With DFT (r2SCAN), we obtain for Mg8Sn2Bi (space group C2/m, monoclinic) a ΔE_f of -0.10 eV atom⁻¹.

Calculations on LiPrO2 (space group P21/c, monoclinic) with GW (G0W0 from r2SCAN) (remark: 4f levels left out) yield a calculated E_g of 5.72 eV.

Calculations on CrVAsO6 (space group P42nm) with r2SCAN+U shifted to the HSE06 gap yield a calculated absorption onset energy minus bandgap of 0.00 eV, a lowest photon energy with direct absorption coefficient α_dir ≥ 10 μm⁻¹ of 3.11 eV, a coefficient of direct absorption for 589 nm light of 0.00 per μm and a maximum theoretical PV efficiency for a 0.5-micrometer-thick absorber (direct absorption only) of 11.5 %.

With DFT (r2SCAN), we obtain for MgTaRuRh (space group F-43m, cubic) (remark: metallic, and in good metals electrons carry most of the heat) an electronic part of the thermal conductivity at 300 K derived from the electrical resistivity via the W–F law of 50 W m⁻¹ K⁻¹, a Pugh's ratio B/G of 1.90, a longitudinal sound velocity of 5.68 km s⁻¹, a shear wave velocity of 3.16 km s⁻¹, an average elastic wave velocity v_m of 3.52 km s⁻¹, a Debye temperature of 424 K and a theoretical minimum κ_L of 1.1 W m⁻¹ K⁻¹.

With DFT (r2SCAN), we obtain for V3NiRu4 (space group I4/mmm) a μ_Ni of 0.54 μ_B and a μ_Ru of 0.13 μ_B.

Calculations on mawbyite (PbFe2(AsO4)2(OH)2) with r2SCAN+U yield a ⟨μ_spin(Fe)⟩ including induced moments of 5 μ_B.

Calculations on TlOH (space group P21, monoclinic) with r2SCAN+rVV10 yield a ⟨V_Bader⟩(Tl) of 28.9 Å³, a ⟨V_Bader⟩(O) of 16.0 Å³ and a ⟨V_Bader⟩(H) of 3.0 Å³.

With DFT (r2SCAN), we obtain for HfMn2Pt9 (space group P4/mmm, tetragonal) a Hf 5d contribution to N(E_F) in states per eV per Hf atom of 0.30, a Mn 3d contribution to N(E_F) in states per eV per Mn atom of 0.23 and a Pt 5d contribution to N(E_F) in states per eV per Pt atom of 0.76.

Calculations on blödite-type Na2Fe(SO4)2·4H2O with r2SCAN+U yield an occupation n_3d per Fe atom of 6.2, a centre of gravity of the occupied Fe 3d states with respect to the top of the valence band of -3.04 eV, an occupation n_1s per H atom of 0.4, a centre of gravity of the occupied H 1s states with respect to the top of the valence band of -8.68 eV, an occupation n_3p per S atom of 1.2 and a centre of gravity of the occupied S 3p states with respect to the top of the valence band of -7.60 eV.

Calculations on BaZnMnF7 (space group P21/c, monoclinic) with r2SCAN+U yield an average net Bader charge per Ba atom of 1.77 e, an average net Bader charge per Zn atom of 1.52 e, an average net Bader charge per Mn atom of 2.04 e and an average net Bader charge per F atom of -0.76 e.

Calculations on K4PdAs2S8 (space group P-1) with r2SCAN+rVV10 yield an occupation n_3p per K atom of 6.0, a centre of gravity of the occupied K 3p states with respect to the top of the valence band of -12.92 eV, an occupation n_4d per Pd atom of 8.9, a centre of gravity of the occupied Pd 4d states with respect to the top of the valence band of -2.12 eV, an occupation n_4s per As atom of 1.4 and a centre of gravity of the occupied As 4s states with respect to the top of the valence band of -12.76 eV.

Calculations on Cs3EuF6 (space group R-3m) with DFT (r2SCAN) yield an occupation n_5p per Cs atom of 5.9, a centre of gravity of the occupied Cs 5p states with respect to the top of the valence band of -6.62 eV, an occupation n_5d per Eu atom of 1.0, a centre of gravity of the occupied Eu 5d states with respect to the top of the valence band of -3.12 eV, an occupation n_4f per Eu atom of 6.1 and a centre of gravity of the occupied Eu 4f states with respect to the top of the valence band of -0.60 eV.

Calculations on UIr2Si2 (space group I4/mmm, tetragonal) with DFT (r2SCAN) yield a magnetization M of 0.00 μB per atom.

With DFT (r2SCAN), we obtain for cubic perovskite BaNbO3 (space group Pm-3m, cubic) a ⟨V_Bader⟩(Ba) of 21.3 Å³, a ⟨V_Bader⟩(Nb) of 10.0 Å³ and a ⟨V_Bader⟩(O) of 12.6 Å³.

Calculations on Sc4Ag3In (space group R-3m, rhombohedral) with DFT (r2SCAN) yield a compression modulus of 85 GPa.

With r2SCAN+rVV10, we obtain for HgInSeBr (space group P3m1, trigonal) a shortest In–Se distance of 2.63 angstrom, a shortest Hg–In distance of 2.65 angstrom and a shortest Hg–Br distance of 2.85 angstrom.

Calculations on SnSbS2Br (space group P21/m) with r2SCAN+rVV10 shifted to the HSE06 gap yield a calculated absorption onset energy minus bandgap of 0.56 eV, a lowest photon energy with direct absorption coefficient α_dir ≥ 10 μm⁻¹ of 2.95 eV, a coefficient of direct absorption for 589 nm light of 0.093 per μm and a maximum theoretical PV efficiency for a 0.5-micrometer-thick absorber (direct absorption only) of 12.6 %.

Calculations on CdZnSeS (space group P3m1, trigonal) with DFT (r2SCAN) yield an electron effective mass for density of states calculations of 0.15 mₑ, a conduction band effective density of states N_c at 300 K of 1.4e+18 cm^-3, an energy distance from the lowest conduction band to the next of 1.27 eV, a hole eff. mass of 1.0 mₑ, a density-of-states mass m_d* for holes of 1.7 mₑ and a valence band effective density of states N_v at 300 K of 5.4e+19 cm^-3.

With DFT (r2SCAN), we obtain for Hf4CoP (space group P4/mcc, tetragonal) a second-order elastic constant C11 of 222 GPa, a second-order elastic constant C12 of 143 GPa, a second-order elastic constant C13 of 90.5 GPa, a second-order elastic constant C33 of 220 GPa, a second-order elastic constant C44 of 64.5 GPa and a second-order elastic constant C66 of 45.8 GPa.

With DFT (r2SCAN), we obtain for Hf2MoPt (space group Fm-3m, cubic) a L* (CIELAB colour) of 78, a CIELAB a* (+ red, − green) of 2, a b* value of 6 and a C* (CIELAB color) of 6.

With DFT (r2SCAN), we obtain for CaInGaSn (space group Pmmm, orthorhombic) an intensity reflection coefficient at 450 nm of 76 %, an intensity reflection coefficient at 550 nm of 77 %, an intensity reflection coefficient at 633 nm of 79 % and an intensity reflection coefficient at 650 nm of 79 %.

Calculations on Li3AmO4 (space group I4/mmm, tetragonal) with hybrid DFT (HSE06) yield a calculated E_g of 3.08 eV.

With GW (G0W0 from r2SCAN), we obtain for SrP3 (space group C2/m) a calculated minimum vertical gap between the valence and conduction bands of 1.17 eV, a quasiparticle weight at the valence band maximum of 0.76, a Z_CBM of 0.78, a calculated band gap including spin-orbit coupling of 1.15 eV and a calculated SOC-corrected minimum direct gap of 1.17 eV.

With DFT (r2SCAN), we obtain for Ti4NbN (space group C2/c) a ΔE_f of -0.67 eV atom⁻¹.